With LAK with a full core hole on r2SCAN geometries, we obtain for an O atom (neighbours Ga at 1.78 Å (which has 4 O), Ga at 1.83 Å (5 O)) in Ga2O3 in the amorphous phase (defect-free, quenched sample 7, 1 eV broadening, energy scale calibrated to ZnO's measured peak) (remark: not checked against measurements; a learned potential made the glass) a cross section at the 1st of 3 maxima in the O K-edge NEXAFS spectrum of 1.17 Mb, a peak absorption cross section at the oxygen K edge (2nd peak out of 3) of 0.85 Mb and a σ_peak (O K-edge XAS, peak 3 of 3) of 0.59 Mb.
With r2SCAN with half a core hole, we obtain for an O atom (neighbours Zn at 2.01 Å (which has 4 O), In at 2.04 Å (6 O), Zn at 2.07 Å (4 O), In at 2.11 Å (6 O)) in amorphous In-Zn oxide (In:Zn = 5:1) (defect-free, quenched sample 6, 1 eV broadening, energy scale calibrated to ZnO's measured peak) (remark: not checked against measurements; a learned potential made the glass) a cross section at the 1st of 2 maxima in the O K-edge NEXAFS spectrum of 0.88 Mb and a peak absorption cross section at the oxygen K edge (2nd peak out of 2) of 1.07 Mb.
Calculations on an O atom (neighbours Zn at 2.04 Å (which has 4 O), Zn at 2.08 Å (4 O), In at 2.19 Å (4 O), In at 2.20 Å (6 O); 2.49 Å from the defect) at an O vacancy (charge +2; the missing O was bonded to 4 In; nearest metals In at 2.4 Å, In at 2.4 Å, In at 2.5 Å, In at 2.7 Å and Zn at 3.0 Å) in a-In-Zn-O (cation ratio In:Zn = 1:2) (1 eV broadening, energy scale calibrated to ZnO's measured peak) with LAK with a full core hole on r2SCAN geometries (remark: not checked against measurements; a learned potential made the glass; the structure isn't a minimum in HSE06) yield a cross section at the 1st of 2 maxima in the O K-edge NEXAFS spectrum of 1.06 Mb and a peak absorption cross section at the oxygen K edge (2nd peak out of 2) of 0.61 Mb.
Calculations on an O atom (neighbours Ga at 1.94 Å (which has 4 O), Zn at 1.96 Å (4 O), Zn at 1.97 Å (4 O), Zn at 2.01 Å (3 O); 2.57 Å from the defect) at an O vacancy (charge +2; the missing O was bonded to 4 Zn; nearest metals Zn at 2.4 Å, Zn at 2.8 Å, Zn at 3.0 Å, Zn at 3.1 Å and Ga at 3.6 Å) in In-Ga-Zn oxide (amorphous, 1:3:6 metal atomic ratio) (1 eV broadening, energy scale calibrated to ZnO's measured peak) with r2SCAN with half a core hole (remark: not checked against measurements; a learned potential made the glass; includes a lasting rearrangement of the glass) yield a cross section at the 1st of 3 maxima in the O K-edge NEXAFS spectrum of 0.92 Mb, a peak absorption cross section at the oxygen K edge (2nd peak out of 3) of 1.27 Mb and a σ_peak (O K-edge XAS, peak 3 of 3) of 0.56 Mb.
With r2SCAN with a full core hole, we obtain for an O atom (neighbours Ga at 1.82 Å (which has 4 O), Ga at 1.85 Å (4 O), Zn at 1.94 Å (4 O)) in a-InGaZnO4 (low density, 5.24 g/cc) (defect-free, quenched sample 7, 1 eV broadening, energy scale calibrated to ZnO's measured peak) (remark: not checked against measurements; a learned potential made the glass) a cross section at the 1st of 2 maxima in the O K-edge NEXAFS spectrum of 1.11 Mb and a peak absorption cross section at the oxygen K edge (2nd peak out of 2) of 1.00 Mb.
Calculations on an O atom (neighbours Ga at 1.89 Å (which has 5 O), Zn at 2.00 Å (4 O), In at 2.09 Å (6 O)) in amorphous In-Ga-Zn oxide (In:Ga:Zn = 3:1:1) (defect-free, quenched sample 6, 1 eV broadening, energy scale calibrated to ZnO's measured peak) with r2SCAN with a full core hole (remark: not checked against measurements; a learned potential made the glass) yield a cross section at the 1st of 3 maxima in the O K-edge NEXAFS spectrum of 0.92 Mb, a peak absorption cross section at the oxygen K edge (2nd peak out of 3) of 0.84 Mb and a σ_peak (O K-edge XAS, peak 3 of 3) of 0.39 Mb.
Calculations on an O atom (neighbours Ga at 1.94 Å (which has 4 O), Ga at 2.00 Å (4 O), In at 2.16 Å (6 O), In at 2.52 Å (6 O); 1.98 Å from the defect) at an O vacancy (charge 0; the missing O was bonded to 1 In and 2 Ga; nearest metals In at 1.6 Å, Ga at 1.8 Å, Ga at 2.1 Å, In at 2.9 Å and In at 3.6 Å) in amorphous In-Ga-Zn oxide (In:Ga:Zn = 2:3:1) (1 eV broadening, energy scale calibrated to ZnO's measured peak) with r2SCAN with a full core hole (remark: not checked against measurements; a learned potential made the glass) yield a cross section at the 1st of 4 maxima in the O K-edge NEXAFS spectrum of 1.03 Mb, a peak absorption cross section at the oxygen K edge (2nd peak out of 4) of 1.02 Mb, a σ_peak (O K-edge XAS, peak 3 of 4) of 0.40 Mb and an O K-edge XAS peak cross-section (peak 4 of 4) of 0.43 Mb.
With r2SCAN with a full core hole, we obtain for an O atom (neighbours Zn at 1.86 Å (which has 3 O), Ga at 1.87 Å (4 O), Ga at 1.89 Å (4 O); 3.33 Å from the defect) at an O vacancy (charge +2; the missing O was bonded to 2 In and 1 Ga; nearest metals In at 2.3 Å, In at 2.3 Å, Ga at 3.2 Å, Ga at 3.3 Å and Ga at 3.3 Å) in In-Ga-Zn oxide (amorphous, 1:1:2 metal atomic ratio) (1 eV broadening, energy scale calibrated to ZnO's measured peak) (remark: not checked against measurements; a learned potential made the glass; includes a lasting rearrangement of the glass) a cross section at the 1st of 4 maxima in the O K-edge NEXAFS spectrum of 1.02 Mb, a peak absorption cross section at the oxygen K edge (2nd peak out of 4) of 0.79 Mb, a σ_peak (O K-edge XAS, peak 3 of 4) of 0.44 Mb and an O K-edge XAS peak cross-section (peak 4 of 4) of 0.40 Mb.